Computed values

| formula | symmetry | case | theory | remark | result | measured |
|---|---|---|---|---|---|---|
| WOCl4 | I4 | (110) surface | r2SCAN+rVV10 | - | E_vac − E_VBM 8.04 eV | - |
| CuAu2TaTe4 | P-42m | temperature: 600, phases: crystal | r2SCAN | - | AIMD crystal volume at 600 K 30.25 Å³/atom | - |
| W2Ir3B5 | Imm2 | - | r2SCAN, intrinsic part, bands filled at 300 K | - | intrinsic spin Hall conductivity calculated with r²SCAN -367 ħ/e S/cm; r2SCAN spin Hall conductivity with spin polarization parallel to the spin current 259 ħ/e S/cm | - |
| AuO | I4_1/a | - | r2SCAN | - | cell volume per atom 14.3 Å³/atom | - |
| PbSn2Po2Te | I4/mmm | (001) facet | r2SCAN+rVV10 | - | γ_surf 0.29 J/m^2 | - |
| Mg2Si5O12 | P2/c | - | HSE06 | - | computed bandgap energy 6.87 eV | - |
| NH4Na2Tl3Be2InAlF14 | P1 | - | HSE06 | - | computed bandgap energy 4.54 eV | - |
| X2-Sc2SiO5 | C2/c | - | r2SCAN | - | ρ_calc 3.51 g/cm3; formation energy ΔE_cp relative to the most competing phases 15 meV per atom; crystal binding energy relative to isolated atoms 6.92 eV atom⁻¹ | density = 3.52 g/cm³ (monoclinic C2/c, single crystal) |
| ordered Mg0.75Zn0.25S | P-43m | - | r2SCAN | - | ρ_calc 2.53 g/cm3; formation energy ΔE_cp relative to the most competing phases 35 meV per atom; crystal binding energy relative to isolated atoms 3.77 eV atom⁻¹ | - |
| Ni3ZnAl2 | P4/mmm | - | r2SCAN | - | ρ_calc 7.00 g/cm3; formation energy ΔE_cp relative to the most competing phases 0 meV per atom; crystal binding energy relative to isolated atoms 4.31 eV atom⁻¹; density of states at the Fermi level 0.45 per eV per atom | - |
| ZnGa2GeN4 | Cmc2_1 | - | r2SCAN | - | ΔH_f -0.48 eV atom⁻¹ | - |
| HgVO3 | P-1 | - | HSEsol | - | computed minimum vertical gap between the valence and conduction bands 2.50 eV; ρ_calc 7.06 g/cm3; formation energy ΔE_cp relative to the most competing phases 27 meV per atom | - |
| La2FeRhO6 | P2_1/c | - | r2SCAN+U with independent particles and r2SCAN+U's gap | - | spread of the absorption onset energy E_onset between polarisations 0.06 eV; high-frequency dielectric constant ε_∞ in the independent-particle approximation 6.92; optical absorption coefficient α at 589 nm 17.02 per μm; photovoltaic efficiency limit for an absorber thickness of 50 nm 16.9 % | - |
| PtPS | Pbcn | - | r2SCAN | - | ρ_calc 7.39 g/cm3; formation energy ΔE_cp relative to the most competing phases -9 meV per atom; crystal binding energy relative to isolated atoms 4.64 eV atom⁻¹ | - |
| Cs8SnSb4 | Fd-3m | - | r2SCAN | - | shear modulus 6 GPa; elastic modulus 14 GPa | - |
| InS | C2/m | carriers: electrons | HSE06 | - | HSE06 conduction-band effective mass in the light-mass direction 0.21 mₑ; largest principal electron effective mass (HSE06) 0.64 mₑ; assured DOS mass m_d* for electrons from HSE06 0.60 mₑ; HSE06 conduction-band complexity factor 2.3; assured HSE06 conduction-band complexity factor 2.3; minimum vertical separation between the two lowest conduction bands near the CBM (HSE06) 1.51 eV | - |
| YIn2 | I4_1/amd | - | r2SCAN | - | ρ_calc 6.94 g/cm3; formation energy ΔE_cp relative to the most competing phases 26 meV per atom; crystal binding energy relative to isolated atoms 3.54 eV atom⁻¹; density of states at the Fermi level 0.58 per eV per atom | - |
| AuGaS2 | Ibam | - | r2SCANh | without LO-TO splitting | highest Γ-point phonon frequency 397 cm-1 | - |
| ZnBeTe2 | R3m | - | r2SCAN+rVV10 | - | net magnetic moment μ 0.00 μB per atom | - |
| LuGeSe3 | P-31m | - | HSE06 | - | computed minimum vertical gap between the valence and conduction bands 1.86 eV; computed band-gap energy (incl. SOC) 1.86 eV | - |
| C18H5 | P2/m | carriers: holes | HSE06 | - | in-plane hole effective mass anisotropy m*_max/m*_min (HSE06) 453.1; smaller eigenvalue of the HSE06 in-plane hole effective mass tensor 0.11 mₑ | - |
| CsRb4SnP3 | P21/c | - | r2SCAN+rVV10 | - | ρ_calc 3.74 g/cm3; formation energy ΔE_cp relative to the most competing phases 13 meV per atom; crystal binding energy relative to isolated atoms 2.51 eV atom⁻¹ | - |
| TiMnFeBe | F-43m | - | r2SCAN | - | ΔH_f -0.07 eV atom⁻¹ | - |
| MgSc3CrZr3N8 | R-3m | - | r2SCAN | the magnetic order is undecided | net magnetic moment μ 0.00 μB per atom | - |